zircon-type ZrSiO4, Al_Si-Al_Si, net charge -1, electron spin 1/2, roughly Cs local symmetry by PBEsol on HSE06 geometries (remark: this charge is never the stable one) -> total net spin on aluminum atoms -0.01 electrons, total net spin on oxygen atoms 1.04 electrons, total net spin on silicon atoms 0.00 electrons, total net spin on zirconium atoms -0.03 electrons
diffusion of sulfur in bulk molybdenum by r2SCAN (remark: this method missed its lab check) -> migration barrier of the S interstitial or interstitialcy 0.31 eV
cubic SrTiO3 (Pm-3m) with Nb on 6.25% of the Ti sites (1.0×10²¹ cm⁻³), periodic array of neutral dopants, at the undoped r2SCAN lattice, no spin-orbit coupling by HSE06 on r2SCAN geometries (remark: not checked against measurements; forms that distort the whole host were lower) -> number of conduction electrons per impurity atom 1
(100) surface of α-PbO2-type (Pbcn) GeO2, Δμ_H2O = -1.0 eV (vs. the gas-phase H2O molecule, 0 K), most stable termination identified by r2SCAN+rVV10 (remark: not checked against measurements) -> H2O surface density 11.8 H2O per nm²
copper (Fm-3m, cubic), Mn-S complex formed by replacing two Cu atoms with one Mn and one S, separated by 2.50 Å, their lattice sites by 2.53 Å, 4 host atoms adjacent to both, 108-site supercell by r2SCAN (remark: this method missed its lab check on indium's pairs in Cu and Ag) -> pair binding energy (positive when binding is favorable) 0.107 eV
non-crystalline SiCN hydrogenated to 21 at.% H (cell formula Si46N32C26H28), one CH4 molecule, at one cell's bottleneck, in a ring of 9 Si, 4 C and 5 N atoms, centred 1.18 Å from the nearest atom of the undisturbed glass, closest contact H to H 1.65 Å by transition-state theory on r2SCAN+rVV10 (remark: not checked against measurements; the glass is a bond-switching model; for the intact gas, which may also react with the glass; uncertain by an order of magnitude or more; a real film may be far more permeable) -> base-10 logarithm of the gas permeability of that cell in mol/(m·s·Pa) at 25 °C in the dilute limit -67.1, base-10 logarithm of the gas permeability of that cell in mol/(m·s·Pa) at 200 °C in the dilute limit -48.1, base-10 logarithm of the gas permeability of that cell in mol/(m·s·Pa) at 400 °C in the dilute limit -38.5
Al2O3 on GaN(0001), O vacancy (charge +2; 1.1 Å into the amorphous Al2O3 from the interface at the Ga face (0001) of GaN; nearest its centre are Al at 2.3 Å, Ga at 2.4 Å and O at 2.6 Å) in a stack by PBEsol on HSE06 geometries (remark: atoms' shifts narrowly missed their lab check; one small model of the interface; the glass has partly ordered; includes a wider rearrangement of the stack) -> Al 2p ΔBE due to the defect (initial state, single atom, r = 2.3 Å from the defect centre) 0.51 eV, Ga 2p ΔBE due to the defect (initial state, single atom, r = 2.4 Å from the defect centre) 1.24 eV, O 1s ΔBE due to the defect (initial state, single atom, r = 2.6 Å from the defect centre) 0.70 eV, O 1s ΔBE due to the defect (initial state, single atom, r = 2.7 Å from the defect centre) 0.71 eV, O 1s ΔBE due to the defect (initial state, single atom, r = 2.8 Å from the defect centre) 0.61 eV, O 1s ΔBE due to the defect (initial state, single atom, r = 2.9 Å from the defect centre) 0.60 eV
gaseous Mo(NtBu)2(NMe2), name: bis(tert-butylimido)(dimethylamido)molybdenum by binary-encounter-Bethe (BEB) theory on Hartree-Fock orbitals with an ωB97M-V threshold (remark: not checked against measurements) -> total EI cross section (8 eV) 0.197 Å², total EI cross section (10 eV) 0.839 Å², total EI cross section (12 eV) 1.95 Å²
amorphous mixed oxide of indium, gallium and zinc in the atomic proportions 1:1:2, O atom (bonded to 4 Zn; 3.27 Å from the defect) at an O vacancy (charge 0; the missing O was bonded to 1 In, 1 Ga and 2 Zn; nearest metals Zn at 1.8 Å, In at 1.9 Å, Zn at 1.9 Å, Ga at 2.5 Å and Zn at 3.4 Å) by LAK on r2SCAN geometries (remark: such values missed their lab check; a learned potential made the glass) -> ¹⁷O quadrupole coupling constant (C_Q) 3.01 MHz
reaction Al(N(CH3)2)Cl2* → Al(N(CH3)2)Cl* + Cl* on Al/Cu-terminated η2-CuAl(001) (axes b < c < a) by RPBE//rev-vdW-DF2 -> activation energy from the adsorbed reactant 0.47 eV, apparent activation barrier, referenced to the gas-phase reactant -1.02 eV
amorphous mixed oxide of indium, gallium and zinc in the atomic proportions 4:1:1, In atom (bonded to 6 O; 2.68 Å from the defect) (the higher in coupling of 2 such) at interstitial H (charge +1; as a hydroxyl; nearest metals In at 2.6 Å, In at 2.7 Å, In at 2.7 Å, In at 3.0 Å and In at 3.1 Å) by r2SCAN (remark: such values missed their lab check, which had only other elements; a learned potential made the glass) -> nuclear quadrupole interaction constant C_Q(¹¹⁵In) 70 MHz, EFG asymmetry parameter η 0.79
MoC (P-6m2), K migration by the vacancy mechanism, on Mo's site, paired with a vacancy of Mo, rich limits set by the pure elements or spontaneous vacancies, ignoring other compounds by optB86b-vdW on r2SCAN geometries (remark: the same calculation in r2SCAN missed its lab check; diffusion in real samples may be far faster) -> Ea for diffusion, equilibrium cv, Mo-rich 7.58 eV, Ea for diffusion, equilibrium cv, C-rich 7.13 eV
V_Si near the interface of SiO2 on a strain-relaxed Si0.75Ge0.25(001) substrate, 7.9 Å into Si0.75Ge0.25 from interface no. 1, site having 1 Ge and 3 Si atoms as bonding partners by HISS (remark: one site in one model; the same calculation in HSE06 missed its lab check) -> Fermi level position above the Si0.75Ge0.25 VBM where the stable charge state changes between +1 and 0 0.28 eV
ZnInGaO4 (R3m), Re on In's site, ordered model, charge +1, 3 unpaired electrons by r2SCAN -> Re self-force constant along the softest principal axis 23.4 eV/Å², Re self-force constant in the principal direction of intermediate stiffness 34.5 eV/Å², on-site spring constant k_max of rhenium in the direction of greatest stiffness 34.5 eV/Å²
non-crystalline Si4O5N2, reaction Si-O + HCl → Si-Cl + H-O of one molecule with one Si-O bond, one bond chosen for a low TS, 1.63 Å long, coordination 3 O + 1 N at the attacked Si and 2 Si at the leaving O, angle at that O 131° by rev-vdW-DF2 on r2SCAN+rVV10 geometries (remark: barely checked against measurements; a learned potential made the glass; probably about 0.2 eV too low, to judge by coupled cluster on molecules; the attacked bond doesn't fully break) -> transition-state energy relative to the gas-phase molecule and pristine glass 0.49 eV, transition-state energy above the molecule's lowest state beside the bond 0.90 eV
clean (001)-oriented monoclinic HfO2 surface, surface Hf atom (bonded to 5 O, and to F of the adsorbate; 0.9 Å below the adsorbate-free surface's top heavy atom; one of 2 alike) beside reacted XeF2 (split into Xe (on Hf) and 2 × F (on Hf)), adsorption density 0.95 nm⁻² by r2SCAN on r2SCAN+rVV10 geometries (remark: the surface is metastable, as it has a lower form; other products may be lower) -> ground-state partial charge on Hf from Bader analysis 2.64 e, Q_Bader of Hf (final state, incl. core-hole charge) 2.79 e, peak-to-peak variation of the initial-state hafnium 4f7/2 shift among like atoms 0.09 eV